Task: estimate the PBEsol result for monoclinic HfNb5C4 (100) (C2/m) (19.9 Å film).
Answer: E_surf 2.4 J/m2

Task: estimate the PBEsol+D3 result for orthorhombic CdTe (001) (Pmmn) (13.8 Å film) (remark: doubtful: it includes the strain energy of another functional's geometry).
Answer: E_surf 0.4 J/m2

Q: What does BLYP+D3 give for orthorhombic Ag3AsS4 (100) (Pmn2_1) (15.5 Å film) (remark: doubtful: it includes the strain energy of another functional's geometry)?
A: The E_surf is 0.7 J/m2.

Task: estimate the r2SCAN+SOC result for tetragonal NaPdTl2F6 (100) (I4/mmm) (5.9 Å film) (remark: doubtful: it includes the strain energy of another functional's geometry).
Answer: E_surf 0.3 J/m2

Q: What does r2SCAN give for tetragonal Nb3Si2 (101) (P4/mbm) (6.2 Å film)?
A: The E_surf is 2.6 J/m2.

Q: What does SOGGA give for orthorhombic RbNa2H3 (100) (Immm) (7.6 Å film) (remark: doubtful: it includes the strain energy of another functional's geometry)?
A: The E_surf is 0.3 J/m2.

Task: estimate the HSE06 result for the (010) surface of SrSb2 (P21/m) (6.5 Å film) (remark: doubtful: it includes the strain energy of another functional's geometry).
Answer: E_surf 0.7 J/m2

Q: What does PBEsol give for monoclinic Au4Ag7Sb (110) (C2/m) (11.2 Å film)?
A: The E_surf is 1.1 J/m2.